Computed values

Within hybrid DFT (HSE06), Hf substituting for V in Mg2InVO6 (R3) (1 in 4) is found to have a calculated largest Eg near the Fermi energy of 3.333 eV and a calculated occupied-unoccupied gap of 0.000 eV.
Within HISS, a neutral phosphorus antisite on the arsenic site (P_As) (site 1 of 3) in As7Ga8P (Fmm2, No. 42) (32-atom cell) is found to have a calculated largest Eg near the Fermi energy of 1.953 eV and a calculated occupied-unoccupied gap of 1.953 eV.
Experimentally, Au4S3Tl2 (phase not stated) has a band gap of 1.63 eV (direct). Within hybrid DFT (HSE06), Au4S3Tl2 (Pmmn, No. 59) is found to have a calculated largest Eg near the Fermi energy of 1.682 eV and a calculated occupied-unoccupied gap of 1.682 eV.
Measurements on undoped CeO2 (Fm-3m) find a band gap of 3.19 eV. Within hybrid DFT (HSE06), a lutetium atom occupying a cerium lattice site (Lu_Ce) in ceria (CeO2) (Fm-3m, No. 225) (1 in 16) is found to have a calculated largest Eg near the Fermi energy of 3.439 eV and a calculated occupied-unoccupied gap of 0.000 eV.
Within hybrid DFT (HSE06), a manganese atom occupying a silicon lattice site (Mn_Si) in CdI2-type S2Si (P-3m1, No. 164) (1 in 9) is found to have a calculated largest Eg near the Fermi energy of 1.835 eV, a calculated occupied-unoccupied gap of 1.835 eV, a total spin magnetic moment of the cell of 3 Bohr magnetons and a maximum spin magnetic moment on a single atom of 3.390 Bohr magnetons.
Within hybrid DFT (HSE06), a neutral indium antisite on the gallium site (In_Ga) (site 2 of 2) in Ga2InP3 (Pmn21, No. 31) (24-atom cell) is found to have a calculated largest Eg near the Fermi energy of 2.039 eV and a calculated occupied-unoccupied gap of 2.039 eV.
Within hybrid DFT (HSE06), a magnesium atom occupying a copper lattice site (Mg_Cu) in CuHfSe3Tl (Cmcm, No. 63) (1 in 6) is found to have a calculated largest Eg near the Fermi energy of 1.445 eV and a calculated occupied-unoccupied gap of 0.000 eV.
Within hybrid DFT (HSE06), BiO6Sn2Ta (R3, No. 146) is found to have a calculated largest Eg near the Fermi energy of 2.904 eV and a calculated occupied-unoccupied gap of 2.904 eV.